HSE12s predicts that the neutral silver vacancy (V(Ag)) (next to 10 Ag and 2 Pt) in Ag7Pt (Fm-3m, #225) (supercell size: 32 atoms) has an average DOS within approximately ±0.4 eV of the Fermi level of 0.205 states/eV per atom.
r2SCAN meta-GGA gives Bi substituting for Ge in Mo3Ge2Si4 (I4/mmm) (25% Bi) an average DOS within approximately ±0.4 eV of the Fermi level of 0.197 states/eV per atom.
DFT (PBEsol) predicts that gallium incorporated on the cobalt sublattice (Ga(Co)) in Co3V (Pm-3m, #221) (1 of 24 replaced) has an average DOS within approximately ±0.4 eV of the Fermi level of 0.954 states/eV per atom.
LAK gives phosphorus incorporated on the sulfur sublattice (P(S)) (4-fold site) in Rh3S8 (R-3, #148) (1 of 24 replaced) an average DOS within approximately ±0.4 eV of the Fermi level of 0.311 states/eV per atom.
r2SCAN+rVV10 predicts that AlNi3Co3Nb (Amm2, #38) has an average DOS within approximately ±0.4 eV of the Fermi level of 0.700 states/eV per atom, a spin polarization around the Fermi energy of -44.23 % and a maximum local spin moment of 1.422 Bohr magnetons.
Experimentally, Mn4N (Pm-3m) has an ordered moment of 0.9 μB (for Mn, face-centre site). OFR2 predicts that tetramanganese nitride (Pm-3m, #221) (remark: doubtful) has an average DOS within approximately ±0.4 eV of the Fermi level of 0.797 states/eV per atom, a spin polarization around the Fermi energy of 51.71 % and a maximum local spin moment of 3.399 Bohr magnetons.
optB88-vdW gives V3Ag2S6Te (P-62m, #189) an average DOS within approximately ±0.4 eV of the Fermi level of 0.469 states/eV per atom.
BEEF-vdW predicts that the neutral oxygen vacancy (V(O)) (5-fold site) in RuCa6O8 (I4/mmm, #139) (supercell size: 30 atoms) (remark: doubtful: the average over energy may be far from the value at the Fermi level itself, and can even change the other way) has an average DOS within approximately ±0.4 eV of the Fermi level of 0.221 states/eV per atom and a spin polarization around the Fermi energy of -92.71 %.
r2SCAN meta-GGA gives a neutral Y vacancy in MgY2Pd3Al4 (P-4m2) (40-atom cell) an average DOS within approximately ±0.4 eV of the Fermi level of 0.542 states/eV per atom.
optB88-vdW predicts that Co4ScMgB4 (P4/mmm, #123) has an average DOS within approximately ±0.4 eV of the Fermi level of 0.416 states/eV per atom.
DFT (PBEsol) gives Ca2MgInO (P4/mmm) an average DOS within approximately ±0.4 eV of the Fermi level of 0.327 states/eV per atom and a Γ-point frequency of the computational cell's topmost phonon branch of 373.0 cm⁻¹.
rVV10 gives Pt5S4Se6 (P3m1, #156) an average DOS within approximately ±0.4 eV of the Fermi level of 0.243 states/eV per atom.
HSE06 hybrid DFT gives Al4Ti7NaN4 (P-3m1, #164) (intermediate pair) an average DOS within approximately ±0.4 eV of the Fermi level of 0.315 states/eV per atom.
HSE06 hybrid DFT predicts that silicon incorporated on the germanium sublattice (Si(Ge)) in Pd2LaGeSb (Cmme, #67) (1 of 6 replaced) has an average DOS within approximately ±0.4 eV of the Fermi level of 0.330 states/eV per atom.
HSE06 hybrid DFT gives neutral interstitial scandium (Sc(i)) in PtSc6Te2 (P31m, #157) (supercell size: 27 atoms) an average DOS within approximately ±0.4 eV of the Fermi level of 0.638 states/eV per atom.
DFT (PBEsol) gives Pd5Al3 (P63/mcm) (remark: doubtful: the average over energy may be far from the value at the Fermi level itself, and can even change the other way) an average DOS within approximately ±0.4 eV of the Fermi level of 0.331 states/eV per atom.
DFT (PBEsol) gives the neutral germanium vacancy (V(Ge)) (4-fold site) in Pt4Y2Ge3Si (P-4m2, #115) (supercell size: 30 atoms) an average DOS within approximately ±0.4 eV of the Fermi level of 0.512 states/eV per atom.
DFT (PBEsol) gives Sn6In2Cd (Immm, #71) an average DOS within approximately ±0.4 eV of the Fermi level of 0.505 states/eV per atom and an enthalpy of mixing ΔH_mix from the I4/mmm end members CdIn8 and CdSn8 of 1.933 meV per atom.
r2SCAN+D4 predicts that In6N3PAs2 (P3m1, #156) has an average DOS within approximately ±0.4 eV of the Fermi level of 0.115 states/eV per atom.
DFT (PBEsol) gives the neutral palladium vacancy (V(Pd)) (site 4 of 5) in Pd10CaBa (Pmmm, #47) (supercell size: 24 atoms) an average DOS within approximately ±0.4 eV of the Fermi level of 0.877 states/eV per atom.
DFT-LDA predicts that Al4W (Cm, #8) has an average DOS within approximately ±0.4 eV of the Fermi level of 0.334 states/eV per atom.
HSE06 hybrid DFT predicts that iron incorporated on the cobalt sublattice (Fe(Co)) (site 2 of 3) in NiCo3Si2 (Pmn2_1, #31) (1 of 12 replaced) has an average DOS within approximately ±0.4 eV of the Fermi level of 0.245 states/eV per atom, a spin polarization around the Fermi energy of -1.15 %, a total magnetization of the cell of 15.49 Bohr magnetons and a maximum local spin moment of 2.813 Bohr magnetons.
HSE06 hybrid DFT gives tantalum incorporated on the scandium sublattice (Ta(Sc)) in Heusler SnPd2Sc (Fm-3m, #225) (1 of 8 replaced) an average DOS within approximately ±0.4 eV of the Fermi level of 0.326 states/eV per atom.
sX-LDA predicts that Ir5Sn7 (I4mm) has an average DOS within approximately ±0.4 eV of the Fermi level of 0.323 states/eV per atom.